bare Ta(110), surface Ta atom (bonded to 10 Ta, and to Cl and W of the adsorbate; 0.1 Å above the adsorbate-free surface's top heavy atom) beside the adsorbed product of the step WCl4* → WCl3* + Cl* (earlier: WCl5 dissociates at its bond to Cl), coverage 0.81 per nm²; RPBE ΔSCF on r2SCAN+rVV10 geometries (remark: its lab check passed, but had no case like this; the product may have lower forms); Ta 4f7/2 core-level binding energy relative to E_F (calibrated against one experimental peak): 22.14 eV; E_B(Ta 4f7/2) − E_B(substrate Ta 4f7/2): 0.57 eV
structurally distorted (100)-oriented cubic TaN with a bare surface, surface Ta atom (bonded to 5 N, and to 2 C of the adsorbate; 0.6 Å below the adsorbate-free surface's top heavy atom) beside intact adsorbed thiophene, coverage 0.65 × 10¹⁴ cm⁻²; PBEsol ΔSCF on r2SCAN+rVV10 geometries (remark: its lab check passed, but had no case like this; the thin slab distorts; the surface is metastable, as it has a lower form; the slab is probably too thin, so it may be 0.4 eV off; its calibration, in a metal, may not carry over); Ta 4f7/2 core-level binding energy relative to E_F (calibrated against one experimental peak): 23.77 eV